First-principles data

Within r²SCAN+rVV10, a vacuum-separated ZrO2 (-111) slab containing 5 cation layers and constructed from the monoclinic structure (space group P21/c) (with 4 H2O taken up on each face per 44 Å² cell) (remark: not checked against measurements) is found to have an average metal–OH bond length of surface μ_2-OH of 2.21 Å, an average Bader charge of surface OH bonded to 2 cations of -0.70 e, a ⟨q_Bader⟩ of surface H2O not bound to cations of -0.02 e, an average bond length d_avg between surface H2O and its 1 coordinating cation of 2.37 Å and a mean net Bader charge of H2O attached to 1 cation at the surface of 0.00 e.

Within r²SCAN+rVV10, a vacuum-separated Hf0.5Zr0.5O2 (-111) slab containing 5 cation layers and constructed from the monoclinic structure (space group P21/c) (Hf and Zr in alternate planes, with 2 H2O taken up on each face per 44 Å² cell) (remark: not checked against measurements; sensitive to the arrangement of H) is found to have a mean bond distance of OH bridging 2 cations on the side with the lower vacuum level of 2.20 Å, an average net Bader charge of OH with 2 cation neighbors at the lower-vacuum-level surface of -0.70 e, an average cation–H2O bond length for H2O coordinated to 1 cation on the lower-vacuum-level face of 2.28 Å and an average net Bader charge of H2O with 1 cation neighbor at the lower-vacuum-level surface of 0.02 e.

Within r²SCAN+rVV10, a Pca2_1 HfO2 (111) slab in vacuum (5 cation layers) (polar axis c, with 1 H2O taken up on each face and 1 × (H⁺ taken off on the positive face and H⁺ added on the negative face) per 45 Å² cell) (remark: not checked against measurements) is found to have an average bond length of OH coordinated to 2 cations on the positively polarized surface of 2.25 Å and an average Bader charge qB of OH bridging 2 cations on the positively polarised face of -0.68 e.